DFT results

When mercury indium selenide (space group C2) is calculated with GGA-PBE, the harmonic mean of the directional hole effective masses is 0.235 m₀.
We ran GGA-PBEsol on GaAl₂In₃N₆ (space group Cm) and found that its harmonic mean of the directional hole effective masses is 0.389 m₀ and its alloy formation enthalpy from the Cm parent compounds InGaN₂ and InAlN₂ is -4.045 meV per atom.
We ran GGA-PBEsol on In₄HgMgS₈ (space group F4̄3m) and found that its harmonic mean of the directional hole effective masses is 1.143 m₀, its isotropic shear modulus μ (Hill approximation) is 23.06 GPa, its Hill-averaged Young's modulus is 62.41 GPa, its highest Γ-point phonon frequency of the simulation cell is 350.8 1/cm, its alloy formation enthalpy from the I41/amd parent compounds HgIn₂S₄ and MgIn₂S₄ is 0.274 meV per atom and its Hill-averaged Poisson ratio is 0.353.
We ran GGA-PBEsol on Al₄Ga₃ScN₈ (space group R3̄m) and found that its harmonic mean of the directional hole effective masses is 0.651 m₀.
When a sheet of PbHgTe2 (space group R3m) (1 layer) is calculated with SCAN, the harmonic mean of the directional hole effective masses is 0.071 m₀.
When GaAl₅As₄Sb₂ (space group P1) is calculated with AM05, the harmonic mean of the directional hole effective masses is 0.188 m₀ and the alloy formation enthalpy from the Imm2 parent compounds Ga₃As₂Sb and Al₃As₂Sb is 3.712 meV per atom.
We ran DFT-LDA on WCd₃N₄ (space group Pmn2₁) (remark: doubtful) and found that its harmonic mean of the directional hole effective masses is 1.303 m₀.
When Ga₆P₃Sb₂As (space group Pm) is calculated with r²SCAN, the harmonic mean of the directional hole effective masses is 0.141 m₀ and the alloy formation enthalpy from the Pm parent compounds Ga₂PAs and Ga₂PSb is 15.55 meV per atom.
When Ga₃Te₂Se (space group Cm) is calculated with DFT-LDA, the harmonic mean of the directional hole effective masses is 0.275 m₀.
We ran DFT-LDA on GeSiN₂O (space group Cc) (remark: doubtful) and found that its harmonic mean of the directional hole effective masses is 5.186 m₀.
When demicheleite-(I) (BiSI) (space group Pnma) is calculated with DFT-LDA (remark: doubtful), the harmonic mean of the directional hole effective masses is 0.544 m₀.
We ran r²SCAN on SnGeSi₂O₈ (space group Immm) and found that its harmonic mean of the directional hole effective masses is 1.336 m₀, its isotropic shear modulus μ (Hill approximation) is 154.1 GPa, its Hill-averaged Young's modulus is 387.8 GPa, its alloy formation enthalpy from the Cmmm parent compounds GeSiO₄ and SnSiO₄ is 24.70 meV per atom, its polycrystalline shear wave velocity is 5.233 km/s and its θD from the mean sound velocity is 825.2 K.
When Na₃KTe₂ (space group P4̄m2) is calculated with SCAN (remark: doubtful), the harmonic mean of the directional hole effective masses is 1.012 m₀.
When perovskite potassium magnesium fluoride (space group Pm3̄m) is calculated with r2SCAN+D3(BJ) (remark: doubtful), the harmonic mean of the directional hole effective masses is 2.495 m₀.
When Li₂GeSe₂S (space group Cc) is calculated with AM05 (remark: doubtful), the harmonic mean of the directional hole effective masses is 1.381 m₀.
We ran PBEsol+D3(BJ) on a sheet of Ge2CO2 (space group I-4m2) (5 layers) (remark: doubtful) and found that its harmonic mean of the directional hole effective masses is 0.552 m₀.